DFT results

LaNiAsN in P-6m2 by DFT-r2SCAN → volume 16 Å³ per atom